[LDA] AlHf₄C₂Se (P-6m2, hexagonal), (11-20) face, t_film = 8.3 Å (remark: doubtful: it includes the strain energy of another functional's geometry): γ_surf = 2.47 J/m2
[PBEsol] Pd₆SiSb₂ (P-62m, hexagonal), (10-10) face, t_film = 12.1 Å: γ_surf = 0.97 J/m2
[PBEsol] CoScH₃ (Cmcm, orthorhombic), (100) face, t_film = 3.4 Å: γ_surf = 1.56 J/m2
[SevenNet-0 (machine-learned potential)] VMo6 (R-3m), (10-11) surface, 3.7 Å film: γ_surf = 3.10 J/m2
[LDA] CrCoP₂ (P2₁/m, monoclinic), (010) face, t_film = 9.2 Å (remark: doubtful: it includes the strain energy of another functional's geometry): γ_surf = 2.56 J/m2
[HSEsol] TiSc₄O₄Se₄ (C2/m, monoclinic), (001) face, t_film = 16.2 Å (remark: doubtful: it includes the strain energy of another functional's geometry): γ_surf = 0.97 J/m2
[HSE06] Ta₂Si (Pnma, orthorhombic), (100) face, t_film = 13.4 Å (remark: doubtful: it includes the strain energy of another functional's geometry): γ_surf = 3.54 J/m2
[HSE06] Pt₄BaSi₄ (I4/m, tetragonal), (100) face, t_film = 16.9 Å (remark: doubtful: it includes the strain energy of another functional's geometry): γ_surf = 1.30 J/m2
[r²SCAN+SOC] Bi₂La₄AsN₂ (C2/m, monoclinic), (010) face, t_film = 4.2 Å (remark: doubtful: it includes the strain energy of another functional's geometry): γ_surf = 0.69 J/m2
[PBEsol] Rh2Pd13 (P-1), (010) surface, 11.6 Å film: γ_surf = 2.08 J/m2
[PET-MAD-S 1.6 (machine-learned potential)] AcNaTe₂ (R-3m, rhombohedral), (11-20) face, t_film = 7.1 Å: γ_surf = 0.65 J/m2
[HSE06] Ti3Ru (Immm), (010) surface, 8.9 Å film (remark: doubtful: it includes the strain energy of another functional's geometry): γ_surf = 2.27 J/m2
[EAM (force field)] MoTa₇ (I4/mmm, tetragonal), (100) face, t_film = 6.9 Å: γ_surf = 2.03 J/m2
[HISS] NiAs-type BaO (P63/mmc), (10-10) surface, 6.5 Å film (remark: doubtful: it includes the strain energy of another functional's geometry): γ_surf = 0.63 J/m2
[PBEsol] In₂Te (C2/m, monoclinic), (001) face, t_film = 12.4 Å: γ_surf = 0.07 J/m2
[PBEsol] Ti4WRu3 (P4/mmm), (110) surface, 6.5 Å film: γ_surf = 2.90 J/m2
[r²SCAN] Ag₃Au₄La₂ (Fmmm, orthorhombic), (001) face, t_film = 14.5 Å: γ_surf = 0.86 J/m2
[PBEsol] BiSc₃S₆ (P2₁/m, monoclinic), (010) face, t_film = 3.8 Å: γ_surf = 0.43 J/m2
[PBEsol] Zr3Ga3Al (C2/m), (100) surface, 9.7 Å film: γ_surf = 1.79 J/m2
[PBEsol] Ru5Co3 (P3m1), (11-20) surface, 6.6 Å film: γ_surf = 3.37 J/m2
[r²SCAN] AlV₂C (R3m, rhombohedral), (11-20) face, t_film = 8.6 Å: γ_surf = 2.97 J/m2
[r²SCAN] CrCuSr₂O₃S (P4/nmm, tetragonal), (100) face, t_film = 9.7 Å: γ_surf = 1.02 J/m2
[vdW-DF-cx] L12 AgPd₃, (111) face, t_film = 4.5 Å (remark: doubtful: it includes the strain energy of another functional's geometry): γ_surf = 1.74 J/m2
[PET-MAD-S 1.6 (machine-learned potential)] BaSr3Pd (Cmc21), (110) surface, 14.8 Å film (remark: doubtful: the cells may differ in a second way, such as a distortion that only some of them made, so their differences needn't come from the stated change): γ_surf = 0.47 J/m2